DFT results

gas-phase reaction Sn(iBu)4 → Sn(iBu)3 + iBu by PBE0-D3(BJ) => Sn-C distance to the leaving ligand in the reactant 2.166 Å, total Wiberg-Mayer bond order to the leaving ligand 0.86, relaxed force constant of the bond that breaks 198 N/m, Bader charge on the leaving ligand in the reactant -0.38 e, electronic dissociation energy to unrelaxed fragments 320 kJ/mol
the gas-phase reaction SnMe3I → SnMe2I + Me by PBE0-D3(BJ) => Sn-C distance to the leaving ligand in the reactant 2.138 Å, total Wiberg-Mayer bond order to the leaving ligand 0.88, relaxed force constant of the bond that breaks 217 N/m, Bader charge on the leaving ligand in the reactant -0.35 e, electronic dissociation energy to unrelaxed fragments 322 kJ/mol
gas-phase reaction Sn(iPr)(NMe2)3 → Sn(NMe2)3 + iPr by PBE0-D3(BJ) => Sn-C distance to the leaving ligand in the reactant 2.159 Å, total Wiberg-Mayer bond order to the leaving ligand 0.81, relaxed force constant of the bond that breaks 196 N/m, Bader charge on the leaving ligand in the reactant -0.32 e, electronic dissociation energy to unrelaxed fragments 281 kJ/mol
gas-phase reaction SnF4(CO) → SnF4 + CO by PBE0-D3(BJ) => Sn-C distance to the leaving ligand in the reactant 2.624 Å, total Wiberg-Mayer bond order to the leaving ligand 0.26, relaxed force constant of the bond that breaks 20 N/m, Bader charge on the leaving ligand in the reactant 0.07 e, electronic dissociation energy to unrelaxed fragments 40 kJ/mol